Calculated properties

Task: estimate the rev-vdW-DF2 result for Ru(CH3NC(CH2)NCH3) adsorbed on Ru(10-11).
Answer: minimum Ru(ads)-Ru(surf) bond distance 2.41 Å, d(C_ads–Ru_surf), shortest 2.21 Å, d(N_ads–Ru_surf), shortest 2.10 Å, C–C bond length in the adsorbate 1.43 Å, ruthenium–nitrogen bond length in the adsorbate 2.01 Å and length of the longest C-N bond within the adsorbed species 1.48 Å